First-principles data

| compound | space group | system | theory | remark | net magnetic moment [μB per atom] |
|---|---|---|---|---|---|
| orthorhombic CuGeO3 | Pmma | ε_biax = +1% in the (001) plane, all other strains zero | HSE06+D3(BJ) | not the ground state | 0.20 |
| monoclinic Rh4Co | C2/m | - | PBEsol | - | 0.37 |
| tetragonal Sc4HfTiIn6 | I4/mmm | - | LDA | - | 0.00 |
| hexagonal CeTeH | P63/mmc | - | PBEsol | - | 0.33 |